Computed values

crystal	space group	case	method	remark	result
tetragonal Al4C2SSe	I-4	F atom occupying a S lattice site	r2SCAN with HSE06 band edges	-	ε(+/0) − Ev 2.24 eV; donor ionization energy (+/0) 0.04 eV
SrSnO3	Cmcm	Al on Sn's site	r2SCAN with HSE06 band edges	further charges may be stable	acceptor ionization energy (0/-) 1.70 eV; Ec − ε(0/-) 2.43 eV
rhombohedral B2Ba2MgO6	R-3m	N atom occupying an O lattice site	HSE	-	ε(+/0) − Ev 0.71 eV; donor ionization energy (+/0) 5.90 eV; acceptor ionization energy (0/-) 2.69 eV; Ec − ε(0/-) 3.92 eV
monoclinic Cd2HgSe3	Cc	Hg monovacancy	r2SCAN+rVV10 with HSE06 band edges	further charges may be stable	ε(2+/0) − Ev 0.28 eV; Ec − ε(2+/0) 0.66 eV; ε(0/2-) − Ev 0.37 eV; Ec − ε(0/2-) 0.56 eV
4H-silicon carbide	-	B atom occupying a Si lattice site adjacent to an O atom occupying a C lattice site	r²SCAN	-	ε(+/0) − Ev 2.40 eV
rhombohedral antimony triiodide	-	Al atom occupying a Sb lattice site	HSE	further charges may be stable	acceptor ionization energy (0/-) 2.43 eV; Ec − ε(0/-) 0.19 eV; ε(-/2-) − Ev 2.45 eV; Ec − ε(-/2-) 0.16 eV
cubic Li2O (lithium oxide)	Fm-3m	vanadium atom occupying a Li lattice site	HSE	-	acceptor ionization energy (0/-) 5.86 eV; Ec − ε(0/-) 0.79 eV
monoclinic HfO2	P21/c	N on O's site next to Si on Hf's site	PBE0	-	ε(3+/2+) − Ev 2.53 eV; ε(2+/-) − Ev 2.56 eV